{"formula": "Al4Rb5F17", "sg": "P4/mmm, no. 123", "xc": "r2SCAN", "energy above the convex hull of competing phases [meV atom⁻¹]": 30}
{"formula": "HfLaSbO6", "sg": "P312, no. 149", "xc": "HSE06", "formation energy per atom [eV per atom]": -2.80}